Computed values

We ran r2SCAN meta-GGA on Mn₂MoAl in No. 225 and found that its ρ is 6.68 g/cm^3, its atomisation energy per atom is 4.06 eV per atom and its total DOS at the Fermi energy is 0.41 per eV per atom.